Simulation summary

Compound & Symmetry & Method & Remark & Mixing enthalpy with respect to Fmmm SnGe and Fmmm SiGe [meV per atom] \\
\hline
ordered Sn0.25Si0.25Ge0.5 & Fmm2, no. 42 & DFT-PBEsol & doubtful: it includes the strain energy of another functional's geometry & 25.12 \\
ordered Sn0.125Si0.375Ge0.5 & Amm2, no. 38 & MACE-MPA-0 (machine-learned potential) & doubtful: the cell and its end members may not have kept one structure & 31.86 \\